Q: What does r2SCAN give for Be1 Li2 S2 (Ibam, orthorhombic)?
A: The bulk elastic modulus is 47 GPa.